We ran r2SCAN+rVV10 on rev-vdW-DF2 geometries on an ordered monolayer of the phosphonic acid C12H27O3P (R-PO(OH)2 → RPO3* + H2, R = dodecyl) on clean Cu(111) (remark: not checked against measurements; a small difference, which magnifies errors; at one density or more, the molecules pull a cation off the surface, and may etch it) and found that its reaction energy per added molecule (on going from 4.55 to 5.21 per nm², negative if favourable) is -0.7 eV. We ran optB88-vdW on rev-vdW-DF2 geometries on an ordered monolayer of the thiol C18H38S (R-SH → RS* + H*, R = octadecyl, H* on a surface anion) on bare β-Ga2O3(010) (remark: not checked against measurements; the uncoated surface has a lower, rebuilt form; a small difference, which magnifies errors; at one density or more, includes a rearrangement of the surface) and found that its reaction energy per added molecule (on going from 1.46 to 2.91 per nm², negative if favourable) is -3.9 eV.